Calculated properties

## rhombohedral Bi2Te3 (R-3m), interstitial Li, in the growth that favours it most, with chemical potentials relative to the elements of -1.54 eV for Li
r2SCAN+rVV10 with HSE06 band edges + a hydrogenic model with r2SCAN's band mass results
remark: a lower state may be missing; not checked against measurements
defect formation energy at the valence band maximum (q = 0): 0.56 eV

## rutile germanium(IV) oxide, substitutional tungsten impurity at the germanium site, q = +2, defect density 1×10²⁰ cm⁻³, without phonon-carrier scattering, orientational average
HSE06 (partly with r2SCAN force constants) + T-matrix and Boltzmann transport results
remark: the same calculation in r2SCAN missed its lab check on dopants that give free carriers
lattice thermal conductivity at 300 K with defect scattering from the mass difference only: 40.8 W m-1 K-1

## aqueous speciation reaction [CrO2(OH)2] + C2H5NO2 = [CrO3(C2H5NO2)] + H2O, ligand, in any protonation state: glycinate
ωB97M-V/SMD//B3LYP-D4 with 12 explicit outer waters results
remark: not checked against measurements, and ωB97M-V/SMD's mean absolute error on binding constants is 2.5 log units; a species often fell apart among outer waters
log_10 K (25 °C): 5.1
standard Gibbs free energy of reaction at 25 °C: -29.3 kJ mol⁻¹

## Cu growth on Cu(111) by thermal ALD from Cu(P(CH3)3)(acetylacetonate) and then (CH3)2NNH2, doses: 10 Pa for 2 s then 100 Pa for 10 s, with 5 s purges, acac: acetylacetonate
a mean-field microkinetic model on optB88-vdW//rev-vdW-DF2 (worse than guessing on published processes) results
remark: this model missed its lab check; the model has no sink for the precursor's carbon, so any that stays limits growth; saturation is unsure, as dense layers rebuild the surface; near this end, growth that counts as self-limited may still rise with the dose; near this end, a gap in growth may be false, as a full layer can jam in the model
ALD window lower temperature limit, 50–400 °C scan: 275 °C

## B–O bond cleavage in B(OH)2-OSi(OH)3 (a borosilicate glass cluster model) by HF2⁻ in aqueous solution, cluster-continuum, 1 added explicit waters, etchant at 1 M, addition–elimination via an adduct
LC-ωPBE-D3(BJ)/SMD//B3LYP-D4 results
remark: this method missed its lab check; with so few waters the separated reactants lie too high, so the etchant seems too reactive
G(reactant complex) − G(separated reactants) at 25 °C: 6.7 kJ mol⁻¹
ΔG at 25 °C from the separated reactants to the first transition state (B–F bond formation with hydrogen transfer): 40.5 kJ mol⁻¹
Gibbs free energy of the intermediate (adduct) relative to the separated reactants at 25 °C: 3.7 kJ mol⁻¹
ΔG(TS2, B–O cleavage + H transfer) vs. separated reactants at 25 °C: 54.2 kJ mol⁻¹
Gibbs free energy change from the separated reactants to the product complex at 25 °C: -13.1 kJ mol⁻¹

## SiH3SiHSiH3 adsorbed on Si-terminated PtSi(011) (axes b < a < c) precovered with 3.8 CH3 per nm², 1.58 nm² cell
optB88-vdW//rev-vdW-DF2 results
remark: the same calculation in rev-vdW-DF2 missed its lab check on clean surfaces
formation energy w.r.t. SiH4(g) + H2(g): -1.13 eV
change in adsorption energy relative to the clean surface (positive = weaker binding): 0.06 eV

## Si(100)-(2×1), with one Cl on each dimer atom, etch step (*O)2(*SiCl)SiCl → the surface without it + SiCl2(g) (SiCl2 leaving, with its neighbour's Cl; O inserted in two of its back bonds), 1.18 nm² cell
r2SCAN+rVV10 results
remark: its k-points omit Γ, so the gap may be too wide
vacuum-aligned HOMO level of the starting slab: -6.19 eV
slab LUMO energy vs. vacuum before the reaction step: -4.60 eV

## transition state for the protolysis reaction MoI4 + (CH3)3CNH2 → Mo((CH3)3CNH)I3 + HI in the gas phase, reaction path with spin multiplicity 3
ωB97X-D3(BJ) results
abs(ν_imag): 975 cm⁻¹
sum of Hirshfeld atomic charges Σq over the fragment from reactant 1: -0.15 e
sum of atomic spin populations over the first reactant: 1.94

## non-crystalline CaMgSi2O6, reaction Si-O + HF → Si-F + H-O of one molecule with one Si-O bond, one scissile bond (1.6 Å, chosen for a low TS), attacked Si center bound to 4 O, leaving-group O to 1 Si and 2 Ca at 94° and 134° to the scissile bond
PBE0-D3(BJ) on r2SCAN+rVV10 geometries results
remark: a learned potential made the glass
calculated zone-centre energy gap of the cell prior to the molecule's arrival: 6.39 eV
calculated Eg (supercell, Γ, pre-reaction complex): 6.57 eV

## an N vacancy with added F near the interface of Si3N4 on the polar faces of Al0.25Ga0.75N, 1.2 Å into the amorphous Si3N4 from interface 1, the metal face, (0001), of Al0.25Ga0.75N against Si3N4
DFT-HSE06 results
remark: one site in one model; not checked against measurements
E_bind of F (isolated-atom reference, positive = stable against loss of the atom), same charge +2 with and without the atom: 6.55 eV
E_bind of F (isolated-atom reference, positive = stable against loss of the atom), same charge +1 with and without the atom: 4.45 eV
E_bind of F (isolated-atom reference, positive = stable against loss of the atom), same charge 0 with and without the atom: 5.23 eV
F binding energy Eb (free-atom reference, EF at the Al0.25Ga0.75N VBM, positive = bound): 5.20 eV
binding energy relative to an isolated F atom with the Fermi level at midgap of Al0.25Ga0.75N (positive = bound): 5.40 eV
binding energy with respect to free atomic fluorine for a Fermi level at the Al0.25Ga0.75N conduction-band edge (positive means favourable): 4.65 eV

## amorphous HfO2 between TiN(001) electrodes, Hf atom (bonded to 1 H at 1.99 Å, 5 O at 2.07 to 2.31 Å and 1 N at 2.34 Å; bonded to the added H; 2.4 Å into the amorphous HfO2 from the electrode's outer plane) at interstitial H (1.6 Å into the amorphous HfO2 from the electrode's outer plane) in a stack
r2SCAN ΔSCF results
remark: atoms' shifts narrowly missed their lab check; one small model of the interface; the stack has a lower, rebuilt form; includes a wider rearrangement of the stack; atoms move off their sites; a final state screened by an electron from the metal, up to 1 eV under the poorly screened one; the oxide's binding energies are probably too high
Hf 4f chemical shift with respect to HfF4 vapour (solid's binding energy from the Fermi level, vapour's from the vacuum level): -8.36 eV

## diffusion of the pair of substitutional Nb and a vacancy on Al sites along the Σ5 (210)[001] symmetric tilt grain boundary in L12 Al3Sc
RPBE results
remark: not checked against measurements
energy barrier to migration along [001]: 0.84 eV
energy barrier to migration along [1-20]: 1.37 eV
lowest-direction migration energy relative to bulk: -0.50 eV
migration barrier in the easiest direction minus the bulk's, plus the segregation energy: -1.61 eV

## insertion reaction SnCl2 + GeH2 → Sn(GeH2Cl)Cl in the gas phase
PW6B95-D3(BJ)//ωB97X-D3(BJ) results
remark: the bond is only partly broken in the product
molar reaction enthalpy ΔrH at T = 298 K: -141.8 kJ mol⁻¹

## cubic diindium trioxide, substitutional vanadium impurity at the indium site, charge 0, spin 1, on the In site with 6 O at a mean 2.19 Å, about C2 symmetry, nucleus: In with 6 O at 2.18 to 2.22 Å, 3.8 Å from the atom with the most spin, mean of 2 alike
PBEsol on HSE06 geometries results
remark: the isotropic part lacks core polarization
¹¹⁵In isotropic hyperfine constant: 50.9 MHz
anisotropic ¹¹⁵In hyperfine interaction constant b (A∥ = a + 2b): 0.44 MHz

## Pt2Al3 (P-3m1), free-standing 1.9 nm thick (10-10) film, 16 atomic layers, both faces Al-terminated
RPBE on rescaled r2SCAN geometries results
remark: not checked against measurements
formation energy per atom relative to the bulk compound at 0 K (chemical potential of excess atoms taken from aluminum metal): 0.123 eV/atom
surface energy per nominal area at 0 K (excess atoms referenced to Al metal): 1.15 J/m^2

## hydroxylated α-Al2O3(0001), with 5.1 terminal OH and 5.1 bridging OH per nm², surface Al atom (bonded to 4 O, and to O of the adsorbate; 1.6 Å below the adsorbate-free surface's top heavy atom) beside intact adsorbed acetic acid, coverage 0.73 per nm²
r2SCAN ΔSCF on r2SCAN+rVV10 geometries results
remark: its calibration, in a metal, may not carry over; a bond of the surface opens
Al 2p3/2 core ionization energy (relative to the vacuum level of the surface with no adsorbate, calibrated using one experimental peak): 80.52 eV